Within r2SCAN, LuRhGe in Pnma (r2SCAN structure, axes b < a < c) is found to have a Sharvin conductance per unit area through the (111) plane of 0.341 ×10¹⁵ S/m².
Sr2Pd intermetallic in Pnma (at the r2SCAN equilibrium geometry, lattice constants ordered b < a < c) was studied in HSE06, where its Sharvin conductance per unit area through the (001) plane equals 0.210 ×10¹⁵ S/m², its Sharvin conductance per unit area through the (100) plane equals 0.188 ×10¹⁵ S/m², its Sharvin conductance per unit area through the (010) plane equals 0.181 ×10¹⁵ S/m², its Sharvin conductance per unit area through the (110) plane equals 0.191 ×10¹⁵ S/m², its Sharvin conductance per unit area through the (101) plane equals 0.199 ×10¹⁵ S/m² and its Sharvin conductance per unit area through the (011) plane equals 0.194 ×10¹⁵ S/m².
Within HSE06, YCu4Al8 in I4/mmm (r2SCAN structure) is found to have a Sharvin conductance per unit area through the (001) plane of 0.425 ×10¹⁵ S/m², a Sharvin conductance per unit area through the (100) plane of 0.402 ×10¹⁵ S/m², a Sharvin conductance per unit area through the (110) plane of 0.442 ×10¹⁵ S/m², a Sharvin conductance per unit area through the (101) plane of 0.416 ×10¹⁵ S/m² and a Sharvin conductance per unit area through the (111) plane of 0.416 ×10¹⁵ S/m².
Within r2SCAN + SOC, L12 LaSn3 in Pm-3m (remark: not checked against measurements; the lattice has imaginary phonons at 295 K in one or more functionals) is found to have a Sharvin conductance per unit area through the (001) plane of 0.740 ×10¹⁵ S/m², a Sharvin conductance per unit area through the (110) plane of 0.722 ×10¹⁵ S/m², a Sharvin conductance per unit area through the (111) plane of 0.716 ×10¹⁵ S/m² and an orientation-averaged ballistic conductance per unit area of 0.731 ×10¹⁵ S/m².
Within HSE06, antiperovskite Y3TlC (r2SCAN-relaxed structure) (remark: its Fermi surface is small, so slight doping could change this greatly) is found to have a Sharvin conductance per unit area through the (001) plane of 0.0235 ×10¹⁵ S/m², a Sharvin conductance per unit area through the (110) plane of 0.0213 ×10¹⁵ S/m² and a Sharvin conductance per unit area through the (111) plane of 0.0218 ×10¹⁵ S/m².
Within PBEsol, LiRhSn4 intermetallic in I4/mcm (r2SCAN-relaxed structure) is found to have a Sharvin conductance per unit area through the (001) plane of 0.338 ×10¹⁵ S/m², a Sharvin conductance per unit area through the (100) plane of 0.184 ×10¹⁵ S/m², a Sharvin conductance per unit area through the (110) plane of 0.182 ×10¹⁵ S/m², a Sharvin conductance per unit area through the (101) plane of 0.254 ×10¹⁵ S/m² and a Sharvin conductance per unit area through the (111) plane of 0.232 ×10¹⁵ S/m².
Within HSE06, HfAu3 in Pmmn (r2SCAN structure, axes a < c < b) is found to have a Sharvin conductance per unit area through the (111) plane of 0.493 ×10¹⁵ S/m².
Li2MgIn intermetallic in Fm-3m (r2SCAN-relaxed structure) was studied in r2SCAN + SOC, where its Sharvin conductance per unit area through the (001) plane equals 0.613 ×10¹⁵ S/m², its Sharvin conductance per unit area through the (110) plane equals 0.635 ×10¹⁵ S/m² and its Sharvin conductance per unit area through the (111) plane equals 0.657 ×10¹⁵ S/m².
Within r2SCAN + SOC, Y3Pt2Ga9 intermetallic in Immm (r2SCAN-relaxed structure, a < b < c) is found to have a Sharvin conductance per unit area through the (111) plane of 0.407 ×10¹⁵ S/m².
Within r2SCAN + SOC, PdAl intermetallic in P213 (r2SCAN-relaxed structure) is found to have a Sharvin conductance per unit area through the (001) plane of 0.402 ×10¹⁵ S/m², a Sharvin conductance per unit area through the (110) plane of 0.394 ×10¹⁵ S/m² and a Sharvin conductance per unit area through the (111) plane of 0.406 ×10¹⁵ S/m².
Within LAK, LuNi intermetallic in Pnma (structure optimized with r2SCAN, axes chosen so that a > c > b) is found to have a Sharvin conductance per unit area through the (111) plane of 0.579 ×10¹⁵ S/m².
Within LAK, orthorhombic RhSi (at the r2SCAN equilibrium geometry, lattice constants ordered b < a < c) is found to have a Sharvin conductance per unit area through the (111) plane of 0.311 ×10¹⁵ S/m².